DFT (r2SCAN) predicts that GaAs (F-43m) (under uniaxial compression along [110], all other stress components relaxed) has an elastic strain energy per atom under a compressive strain of 12% of 159.2 meV/atom and an elastic strain energy per atom under a compressive strain of 14% of 224.6 meV/atom.
ωB97M-V//ωB97X-D3(BJ) gives the reaction TeO2(g) + e⁻ → TeO(g) + O⁻(g) (remark: not checked against measurements; unsure, as CCSD(T) disagrees) a minimum energy thermochemically required for the reaction at 0 K of 2.10 eV.
ωB97M-V//ωB97X-D3(BJ) predicts that the gas-phase dissociation MoF4(NH2)⁻ → MoF3(NH2) + F⁻ (remark: not checked against measurements) has a 0 K dissociation energy of 3.80 eV.
r²SCAN+rVV10 on rescaled r²SCAN geometries gives F bound to the O vacancy in IrO2 (P4_2/mnm) (F coordinated by 3 Ir and 1 O, vacancy formation energy included, F from HF releasing H2, removed O referenced to elemental O) (remark: not checked against measurements) a solution energy E_sol excluding zero-point energy of 2.92 eV and a dissolution energy with r2SCAN zero-point correction of 2.88 eV.
ωB97X-D3(BJ) predicts that gaseous TeCl(SMe) (name: chloro(methanethiolato)tellurium) has a Te–Cl distance of 2.340 Å, a Te–S distance of 2.314 Å and a θ_Cl-Te-S of 100 °.
HSE06 on r²SCAN+rVV10 geometries predicts that ZnO with dual cation substitution by Na (25%) and Ga (25%) in the layered-hexagonal (h-BN-type) phase, layers held planar (stress-free, Zn24Na12Ga12O48 SQS supercell, one configuration) (remark: not checked against measurements) has a valence-band maximum relative to that of the wurtzite phase, aligned at the anions of -0.32 eV and a CBM relative to wurtzite CBM (aligned at the anions) of 0.15 eV.
detailed balance with unit sticking on optB88-vdW//rev-vdW-DF2 predicts that HCN/Al3Sc(111) with mixed Al/Sc termination (remark: the same calculation in rev-vdW-DF2 missed its lab check on binding energies) has a log10 k_des (s⁻¹) at 200 °C of -2.0, a log10 k_des (s⁻¹) at 300 °C of 1.3 and a log10 k_des (s⁻¹) at 400 °C of 3.6.
DFT (PBEsol) predicts that Pca2₁ HfO2 with 6.25% Fe on cation sites, compensated by vacancies on 1.56% of O sites (stress-free, Hf30Fe2O63 SQS supercell, one configuration) has an average clamped static dielectric constant of 23.9, a static relative permittivity εr along the long axis a at constant strain of 20.6, a static dielectric constant along b at fixed strain of 25.3 and a static dielectric constant parallel to the polarization axis c at constant strain of 25.8.
transition-state theory on r²SCAN-D4//PBE0-D3(BJ) gives the gas-phase reaction SiMe3(NHSiMe3) + NH3 → SiMe3(NH2) + SiMe3(NH2) (remark: not checked against measurements; the barrier from the reactants' complex may be much higher) a log10 of the pseudo-first-order rate constant in s⁻¹ at 100 Pa of co-reactant and 200 °C of -15.4, a log10 of the pseudo-first-order rate constant in s⁻¹ at 100 Pa of co-reactant and 300 °C of -12.4 and a log10 of the pseudo-first-order rate constant in s⁻¹ at 100 Pa of co-reactant and 400 °C of -10.3.
DFT (r2SCAN) gives Si-terminated C54 TiSi2(010) with one adsorbed H atom per cell (cut with its top layer 0.72 Å above the next (Ti) layer, 163 Å² surface cell, with a the shortest axis and c the longest) (remark: not checked against measurements; the bare face reconstructs in this cell) a k∥-conserving fraction of electron reflection of 0.67 and an interband reflection probability of electrons of 0.41.
RPBE//rev-vdW-DF2 gives the reaction 69/4 Mo3Si(s) + Mo(C6H6)2(g) → 23/4 Mo5Si3(s) + 12 Mo2C(s) + 6 H2(g) (remark: this method missed its lab check, putting depositions too far uphill) a ZPE-uncorrected reaction energy (electronic energies only) of -1.47 eV, a free energy of reaction, ΔGr, at 200 °C and a partial pressure of 1 bar for each gas of -6.05 eV, a free energy of reaction, ΔGr, at 300 °C and a partial pressure of 1 bar for each gas of -6.69 eV and a free energy of reaction, ΔGr, at 400 °C and a partial pressure of 1 bar for each gas of -7.35 eV.
RPBE//rev-vdW-DF2 predicts that the (011) surface of HfSi (Pnma) (outer planes as cut: Hf2/Hf2/Si2/Si2 at depths of 0.0/0.8/1.6/2.2 Å, axes: 6.9 × 3.8 × 5.2 Å) (remark: not checked against measurements) has a work function φ of 3.78 eV.
ωB97M-V//PBE0-D3(BJ) predicts that gaseous Pd(allyl)2 has a multiplicity (2S + 1) of the ground state of 1.
hybrid DFT (HSE06) gives the Sn_Ga defect in ZnInGaO4 (R3m) (modeled as ordered, charge state q = +1) (remark: its small supercell probably lowers the symmetry) an on-site IFC of Sn (softest axis) of 30.5 eV/Å², an on-site force constant of Sn along the intermediate principal axis of 30.5 eV/Å² and a Sn self-force constant along the stiffest principal axis of 31.5 eV/Å².
RPBE//r²SCAN+rVV10 gives the etch step (*N)2(*NH)Si(NH2) + H2O(g) → (*N)(*NH)Si(NH2)(OH) + *NH (H2O breaking the Si-N back bond (to *N)) on β-Si3N4(0001) with 6.0 × 10^14 cm⁻² NH2 and 6.0 × 10^14 cm⁻² NH (1.50 nm^2 surface supercell) (remark: not checked against measurements) a pre-reaction adsorption energy, negative for a bound state of -0.19 eV, a reaction energy from the separated reactants to the product of 1.82 eV and a reaction energy relative to the separated reactants, at the most favorable site found of 0.41 eV.
As measured, Ni2Si (Pnma) has a work function of 4.94 eV. rev-vdW-DF2 gives a (110)-oriented Ni2Si surface (Pnma) (outer planes as cut: Ni/Ni/Si/Si at depths of 0.0/0.4/0.5/0.7 Å, axes: 5.0 × 3.7 × 7.0 Å) (remark: not checked against measurements) a work function φ of 5.00 eV.